formula  space group  system  functional  remark  result
YGa₃N₄  P3m1  Ge-for-N substitution (site 1 of 4), 25% Ge doping  GGA-PBEsol  -  a-axis length 3.204 Å; lattice constant c 12.93 Å; mean distance between the dopant and its 4 nearest neighbours 2.896 Å; relative change in mean atomic volume 11.80 %
(100) Al₃PAs₂ surface  I4̄m2  8.0-Å-thick slab  HSE06@PBE  -  theoretical E_g^dir 2.408 eV
Ti₂S₃Se  P3m1  neutral S on the Se site, supercell size: 24 atoms  PBE+D3(BJ)  -  average outward breathing displacement of the defect's nearest neighbours -0.042 Å; largest displacement of a host atom 0.112 Å
PtPdCu₂  C2/m  -  SevenNet-l3i5 (machine-learned potential)  -  Hill shear modulus 56.61 GPa; Hill-averaged Young's modulus 153.5 GPa; ν_H 0.356; aggregate compressional wave velocity V_P 4.447 km/s; aggregate shear-wave velocity V_S 2.102 km/s; Debye characteristic temperature from elastic data 293.0 K
(101̄0) CdS surface  P6₃mc  10.9-Å-thick slab  GGA-PBEsol  doubtful: it includes the strain energy of another functional's geometry  γ_surf 0.47 J m⁻²
(101̄0) InGaS₃ surface  R32  5.5-Å-thick slab  HSE06@PBE  -  electron affinity (EA) 4.09 eV
TiNbN₂  I4₁/amd  -  PET-OMAD-S (machine-learned potential)  -  volume per atom 9.9 Å3/atom
Ga3PAs2  P3m1  neutral P vacancy, 24-atom cell  GGA-PBE  -  average outward breathing displacement of the defect's nearest neighbours -0.128 Å; largest displacement of a host atom 0.559 Å